r²SCAN+rVV10 run on Si(111) terminated with 1 ML F (one per top Si atom) and carrying an extra 6.9 F/nm², 1.15 nm² slab cell (remark: a rebuilt layer, which a real surface needn't reach; from a provisional projection) finished: mean ICOHP in the starting surface of the silicon–silicon back bonds that remain intact, surface Si subsequently bonded to 1 added F = -5.65 eV, final-state average ICOHP of the unbroken back bonds to Si of surface Si atoms having 1 added F neighbors = -5.72 eV